Computed values

Compound & Symmetry & System & experiment & Functional & Remark & Result \\
\hline
MnZn & P4/mmm & spins parallel & Mn0.50Zn0.50 (alloy, β1, CsCl type, Pm-3m): ordered moment = 3.4 μB (for Mn, canted, total Mn moment, neutron diffraction) & r²SCAN & - & near-Fermi-level density of states (DOS, window half-width ≈ 0.4 eV) 0.485 states/eV per atom; spin polarisation of the electronic states near the Fermi level -33.68 %; largest atomic spin magnetic moment 3.712 μ_B \\
BaSe & #186 & - & BaSe (NaCl type, Fm-3m): smallest direct gap = 3.66 eV (single crystal, 2 K, direct gap at X point) & DD-RSH-CAM & - & calculated minimum direct band gap 3.820 eV \\
KLaZrSnO6 & I-4 & -2% biaxial strain in the (110) plane & - & PBEsol & doubtful & hole conductivity effective mass (directional harmonic mean) 1.618 m₀ \\
Bi$_{2}$Hf$_{6}$Ni & #189 & - & - & r²SCAN & - & near-Fermi-level density of states (DOS, window half-width ≈ 0.2 eV) 0.570 states/eV per atom \\
MgO$_{4}$Zn$_{3}$ & #26 & +3% shear strain between [010] and [001] & - & PET-MAD-S 1.6 (machine-learned potential) & - & E(ε) − E(0) 1.299 meV per atom; τ 1.200 GPa \\
MoNi$_{3}$ & #166 & - & - & r²SCAN & - & net magnetization 0.40 Bohr magnetons per atom \\
TiNb11 & Cmmm & - & - & HISS & - & calculated band-gap energy 0.00 eV \\
C$_{6}$H$_{5}$NTe$_{3}$ & #11 & at 1 GPa & - & r2SCAN+D3(BJ) & doubtful & near-Fermi-level density of states (DOS, window half-width ≈ 0.4 eV) 0.124 states/eV per atom \\
PSb & #12 & at 0.5 GPa & - & TM & - & near-Fermi-level density of states (DOS, window half-width ≈ 0.2 eV) 0.216 states/eV per atom; ⟨v$_{F}$⟩ 10.12 10⁵ m/s \\
CoNbScZn & #99 & - & - & r²SCAN & doubtful: the cells may be in different spin or electronic states, so their differences needn't come from the stated change & V/N 15.8 Å^3/atom \\
BeHgZn2Se4 & R3m & - & - & PBEsol & - & hole conductivity effective mass (directional harmonic mean) 0.181 m₀; shear modulus (VRH average) 25.10 GPa; VRH-averaged elastic modulus E 66.39 GPa; single-crystal elastic constant C11 95.05 GPa; single-crystal elastic constant C12 41.45 GPa \\
MgSc3Pt2 & P4/mmm & - & - & PET-OMat-S (machine-learned potential) & - & single-crystal elastic constant C44 48.97 GPa; VRH Poisson's ratio 0.302; longitudinal sound velocity v$_{l}$ (polycrystalline) 4.172 km s⁻¹; polycrystalline transverse sound velocity 2.222 km s⁻¹; Debye temperature derived from elastic moduli 274.6 K \\